Calculated properties

When cubic B1 Cs1 O3 Sn1 [P2$_{1}$3, No. 198] is calculated with r2SCAN meta-GGA, the elastic constant (C11) is 36.6 GPa, the elastic constant (C12) is 17.3 GPa and the elastic constant (C44) is 5.2 GPa.
When tetragonal Ag3 Al4 Y2 Zn1 [P$\bar{4}$m2, No. 115] is calculated with r2SCAN meta-GGA, the elastic constant (C11) is 140 GPa, the elastic constant (C12) is 52.7 GPa, the elastic constant (C13) is 74.4 GPa, the elastic constant (C33) is 126 GPa, the elastic constant (C44) is 41.9 GPa and the elastic constant (C66) is 39.0 GPa.
We ran r²SCAN+U on monoclinic O4 Ta1 V1 [C2/m, No. 12] and found that its elastic constant (C11) is 282 GPa, its elastic constant (C12) is 135 GPa, its elastic constant (C13) is 113 GPa, its elastic constant (C22) is 376 GPa, its elastic constant (C23) is 106 GPa and its elastic constant (C33) is 339 GPa.
When monoclinic La1 S4 Sr2 Y1 [P2/m, No. 10] is calculated with r²SCAN+rVV10, the elastic constant (C11) is 129 GPa, the elastic constant (C12) is 36.8 GPa, the elastic constant (C13) is 52.1 GPa, the elastic constant (C22) is 128 GPa, the elastic constant (C23) is 52.5 GPa and the elastic constant (C33) is 113 GPa.